V$_{6}$GaAl$_{5}$ [Immm, #71]
functional: r2SCAN
electrons per atom (filled shells, V 3d): 4.0
band centre from the Fermi level (filled shells, V 3d): -1.96 eV
electrons per atom (filled shells, Ga 4s): 1.1
band centre from the Fermi level (filled shells, Ga 4s): -7.64 eV
electrons per atom (filled shells, Ga 4p): 2.5
band centre from the Fermi level (filled shells, Ga 4p): -3.95 eV